Na3Sr3Zn3BiAs2 (space group Imm2) was studied in PET-OMat-S (machine-learned potential), where its E_form equals -0.46 eV atom⁻¹.
Within GGA-PBEsol, SrZn2Al2 (space group I4/mmm) is found to have an E_form of -0.29 eV atom⁻¹.
Sr3PN (space group Cm) was studied in HSE06 hybrid DFT, where its E_form equals -0.70 eV atom⁻¹.
Cu3VS2Te2 (space group Cmm2) was studied in PET-MAD-S 1.6 (machine-learned potential), where its E_form equals -0.52 eV atom⁻¹.